DFT (r2SCAN) run on Nb2Ru3Zn [No. 65] finished: quadrupole coupling size (Zn) = 5.12 MHz, highest NQR line (Zn) = 1.40 MHz
DFT (r2SCAN) run on CaGaTeO6 [No. 163] finished: quadrupole coupling size (Ga) = 9.53 MHz, highest NQR line (Ga) = 4.77 MHz, field gradient Vzz (Te) = 3.00 ×10²¹ V/m², field gradient's asymmetry (Te) = 0.00, field gradient Vzz (O) = 7.87 ×10²¹ V/m², field gradient's asymmetry (O) = 0.58
DFT (r2SCAN) run on K3BiO3 [No. 217] finished: quadrupole coupling size (Bi) = 436 MHz, highest NQR line (Bi) = 72.7 MHz, field gradient Vzz (O) = 8.78 ×10²¹ V/m², field gradient's asymmetry (O) = 0.01, quadrupole coupling size (O) = 5.43 MHz, highest NQR line (O) = 1.63 MHz
r2SCAN+rVV10 run on Ag3Bi3InSe8 [No. 166] finished: quadrupole coupling size (In) = 13.4 MHz, highest NQR line (In) = 2.24 MHz
DFT (r2SCAN) run on SrNiCuSi [No. 164] finished: quadrupole coupling size (Ni) = 17.1 MHz, highest NQR line (Ni) = 8.54 MHz, field gradient Vzz (Cu) = 6.82 ×10²¹ V/m², field gradient's asymmetry (Cu) = 0.00, quadrupole coupling size (Cu) = 36.3 MHz, highest NQR line (Cu) = 18.1 MHz
r2SCAN+rVV10 run on Sr2CuZrSe5 [Cmc21] finished: quadrupole coupling size (Zr) = 20.2 MHz, highest NQR line (Zr) = 6.00 MHz
r2SCAN+rVV10 run on RbNaTcBr6 [No. 163] finished: quadrupole coupling size (Na) = 0.793 MHz, highest NQR line (Na) = 0.396 MHz, field gradient Vzz (Tc) = -0.29 ×10²¹ V/m², field gradient's asymmetry (Tc) = 0.02, quadrupole coupling size (Tc) = 0.897 MHz, highest NQR line (Tc) = 0.150 MHz
DFT (r2SCAN) run on Li2CaTa2O7 [No. 63] finished: quadrupole coupling size (Ca) = 3.00 MHz, highest NQR line (Ca) = 0.632 MHz, field gradient Vzz (Ta) = -15.5 ×10²¹ V/m², field gradient's asymmetry (Ta) = 0.24, quadrupole coupling size (Ta) = 1188 MHz, highest NQR line (Ta) = 253 MHz
r2SCAN+rVV10 run on CsLiSnS2 [C2/m] finished: quadrupole coupling size (Li) = 0.045 MHz, highest NQR line (Li) = 0.023 MHz, field gradient Vzz (Sn) = -15.4 ×10²¹ V/m², field gradient's asymmetry (Sn) = 0.25
DFT (r2SCAN) run on MoRh3Zn2 [P4/mmm] finished: quadrupole coupling size (Zn) = 1.19 MHz, highest NQR line (Zn) = 0.356 MHz
r2SCAN+rVV10 run on TlPbDyBr6 [No. 163] finished: quadrupole coupling size (Br) = 85.1 MHz, highest NQR line (Br) = 43.0 MHz
DFT (r2SCAN) run on CsNa2Cl3·2H2O [No. 15] finished: quadrupole coupling size (O) = 8.67 MHz, highest NQR line (O) = 2.37 MHz
DFT (r2SCAN) run on Hf2TaPt9 [P4/mmm] finished: quadrupole coupling size (Ta) = 505 MHz, highest NQR line (Ta) = 108 MHz
DFT (r2SCAN) run on Ti2TaRu [No. 123] finished: quadrupole coupling size (Ta) = 458 MHz, highest NQR line (Ta) = 98.1 MHz, field gradient Vzz (Ru) = -0.26 ×10²¹ V/m², field gradient's asymmetry (Ru) = 0.00, quadrupole coupling size (Ru) = 2.90 MHz, highest NQR line (Ru) = 0.870 MHz
r2SCAN+rVV10 run on C28H30MnN6O8S2 [No. 2] finished: quadrupole coupling size (S) = 35.1 MHz, highest NQR line (S) = 17.6 MHz
r2SCAN+rVV10 run on ReO2Cl3 [No. 58] finished: quadrupole coupling size (O) = 3.77 MHz, highest NQR line (O) = 1.13 MHz
r2SCAN+U run on CuCoF5 [C2/c] finished: quadrupole coupling size (Co) = 213 MHz, highest NQR line (Co) = 45.6 MHz
r2SCAN+rVV10 run on C12H26Cl4N2O2Pt [No. 2] finished: quadrupole coupling size (O) = 9.73 MHz, highest NQR line (O) = 2.83 MHz
DFT (r2SCAN) run on KCa(CO3)F [No. 187] finished: quadrupole coupling size (Ca) = 2.23 MHz, highest NQR line (Ca) = 0.479 MHz, field gradient Vzz (C) = 3.23 ×10²¹ V/m², field gradient's asymmetry (C) = 0.00, field gradient Vzz (O) = 10.8 ×10²¹ V/m², field gradient's asymmetry (O) = 0.88
DFT (r2SCAN) run on TaNi2Cu [No. 59] finished: quadrupole coupling size (Ni) = 9.53 MHz, highest NQR line (Ni) = 5.42 MHz, field gradient Vzz (Cu) = 2.80 ×10²¹ V/m², field gradient's asymmetry (Cu) = 0.11, quadrupole coupling size (Cu) = 14.9 MHz, highest NQR line (Cu) = 7.47 MHz
DFT (r2SCAN) run on La3CoGe [No. 11] finished: quadrupole coupling size (Ge) = 11.4 MHz, highest NQR line (Ge) = 1.87 MHz
DFT (r2SCAN) run on LaCuSi3 [No. 65] finished: quadrupole coupling size (Cu) = 4.65 MHz, highest NQR line (Cu) = 2.44 MHz
r2SCAN+rVV10 run on HoICl2 [No. 12] finished: quadrupole coupling size (Cl) = 7.66 MHz, highest NQR line (Cl) = 4.03 MHz
DFT (r2SCAN) run on Sr2Be2SnO6 [No. 166] finished: quadrupole coupling size (O) = 3.23 MHz, highest NQR line (O) = 0.919 MHz